DFT results

optB88-vdW//rev-vdW-DF2 predicts that CHOH adsorbed on Mo(110) precovered with 6.2 O per nm² (1.12 nm² cell) (remark: the same calculation in rev-vdW-DF2 missed its lab check on clean surfaces; an adsorbed state may be short-lived) has a change in adsorption energy relative to the clean surface (positive = weaker binding) of 0.23 eV.